otherwise hydrogen-terminated Si(001) 2x1 surface with non-rebonded SB-type steps, reaction GaCl3(g) → GaCl2* + Cl* (dissociative adsorption) at two neighbouring atoms of a step's edge (bare Si and bare Si), lateral cell area of 4.73 nm² by rev-vdW-DF2//r2SCAN+rVV10 (remark: r2SCAN+rVV10 missed its lab check on barriers; a barrierless path may exist; a higher saddle may lie on the way; a spin crossing wasn't calculated; the saddle covers only a later part of the step) => activation barrier (from the start of the path) 0.00 eV, transition-state energy (relative to the separated reactants) -2.48 eV, reverse barrier 0.43 eV, overall barrier (largest rise from any state to a later one) 0.00 eV
α-cristobalite SiO2(101) with 4.9 single silanols per nm², reaction O-AlMeCl* + NH3 → O-AlCl(NH2)* + CH4 (co-reactant's ligand exchange; following O-H* + AlMe2Cl → O-AlMeCl* + CH4; the grafted Al is bonded to one O and one OH of the surface), 1.63 nm² cell by HSE06-D3(BJ)//r2SCAN+rVV10 (remark: r2SCAN+rVV10 missed its lab check on barriers; the saddle covers only part of the step) => activation barrier (from the adsorbed state) 1.37 eV, transition-state energy (relative to the separated reactants) 0.08 eV, reverse barrier (from the adsorbed products) 1.10 eV